1. ordered GaSb0.5P0.5 (space group P-4m2): DFT-PBEsol highest zone-centre vibration of the computed cell 321.6 cm⁻¹, energy of mixing from GaP and GaSb in the F-43m structure 71.13 meV/atom
2. TaWSi2C4 (space group P3m1): SG4 volume 11.7 Å³/atom
3. MgB2SiN4 (space group I-42m): DFT (r2SCAN) static dielectric constant 11.2
4. Zr2SSeTe2 (space group P3m1), external pressure of 1 GPa: r²SCAN+D3(BJ) lattice constant a 3.829 Å, lattice constant c 12.59 Å, density 5.699 g/cm³, mean distance to the nearest neighbour 2.709 Å, shortest distance from Te to its first shell of neighbours 2.897 Å, longest distance from Te to its first shell of neighbours 2.906 Å
5. HfPdCu (space group P4/nmm): DFT (r2SCAN) resistivity times mean free path, ρλ (along c) 23.02 10⁻¹⁶ Ω m²
6. K3H2F (space group Immm): hybrid DFT (HSE06) transverse speed of sound in a polycrystal 2.703 km/s, elastic Debye temperature 320.6 K
7. tetragonal SiS2 (space group I-42d): PET-OMAD-S (machine-learned potential) bulk modulus 24 GPa
8. TaV2SiC4 (space group P3m1), biaxially strained by +1% in the (10-10) plane: DFT-PBEsol volume 11.7 Å³/atom
9. ZrTi3Pb2O4 (space group Amm2): DFT-PBEsol (remark: doubtful) formation energy -1.94 eV/atom
10. In3Al2PSb4 (space group R3m): DFT (r2SCAN) lowest optical phonon at the zone centre (negative if imaginary) 28.82 cm⁻¹
11. GaAl4SbAs4 (space group Imm2), external pressure of 6 GPa: DFT (r2SCAN) (remark: doubtful) mean electronic relative permittivity 8.950, long-wavelength refractive index (mean over directions) 2.992
12. Sr2CuO4 (space group I4/mmm), external pressure of 16 GPa: DFT-PBEsol (remark: without LO-TO splitting) highest zone-center phonon 704 cm-1
13. NiCr (space group Pmma): PBEsol+DMFT largest lasting moment of a d shell in the paramagnet 0.369 μB, largest instantaneous moment of a d shell 2.054 μB, mass enhancement of the quasiparticles 1.455
14. SrPd2GaP (space group I4mm): hybrid DFT (HSE06) density of states within about 0.2 eV of the Fermi level 0.330 states/eV per atom, shear modulus (Hill average) 30.43 GPa, Young's modulus (Hill average) 81.95 GPa, elastic constant C11 149.0 GPa, elastic constant C12 27.18 GPa, elastic constant C13 82.89 GPa
15. Fe3CuNi2Ge2 (space group Fmmm): hybrid DFT (HSE06) magnetic moment 1.17 μB/atom
16. cubic Pt3Al, uniaxial strain ∥ [111]: -2.25%: MACE-MPA-0 (machine-learned potential) (remark: without LO-TO splitting) highest zone-center phonon 208 cm-1